amorphous InGaZnO_x (In/Ga/Zn molar ratio 1/2/1), Ga atom (bonded to 4 O at 1.85 to 1.91 Å), defect-free, melt-quenched sample 8 by r2SCAN (remark: such values missed their lab check; a learned potential made the glass) -> ⁷¹Ga NMR quadrupolar coupling parameter C_Q -14.3 MHz, asymmetry η_Q of the quadrupole coupling tensor 0.59
amorphous In-Ga-Zn oxide (In:Ga:Zn = 2:1:2), O atom (neighbours Ga at 1.84 Å (which has 4 O), Zn at 1.87 Å (3 O), Zn at 1.91 Å (4 O); 3.33 Å from the defect) at an O vacancy (charge 0; the missing O was bonded to 2 In and 1 Zn; nearest metals In at 1.9 Å, Zn at 2.3 Å, Zn at 2.6 Å, In at 2.7 Å and Zn at 3.2 Å) by r2SCAN (remark: such values missed their lab check; a learned potential made the glass; it may ionize in a larger cell) -> NQCC C_Q for ¹⁷O 4.61 MHz, asymmetry η_Q of the quadrupole coupling tensor 0.47